Computed values

Q: What does SevenNet-0 (machine-learned potential) give for VPd2Au (P4/mmm) (+1.5% uniaxial strain along [100], other dimensions held)?
A: The strain-induced change in total energy is 2.797 meV atom⁻¹ and the σ_uniaxial (tensile > 0) is 3.770 GPa.

Q: What does r²SCAN give for ScNbO4 (C2/m) (+2.4% biaxial strain in the (001) plane, other dimensions held)?
A: The softest optical mode frequency at q = 0 (negative if unstable) is -32.37 cm^-1.

Task: estimate the PBE0 result for LaTlOSe₂ (No. 39) (on the lattice of LaInOSe2).
Answer: calculated lowest direct bandgap 2.220 eV

Q: What does r²SCAN give for Cu₂ZnSiSSe₃ (No. 8) (+1.6% biaxial strain in the (001) plane)?
A: The softest optical mode frequency at q = 0 (negative if unstable) is 68.05 cm^-1.